First-principles data

Task: estimate the r²SCAN result for InSb (indium antimonide) [R-3m, No. 166] (lattice parameters set to AlSb values).
Answer: density of states N(E) averaged over approximately EF ± 0.2 eV 0.467 states/eV per atom and average band velocity magnitude at EF 14.85 10⁵ m/s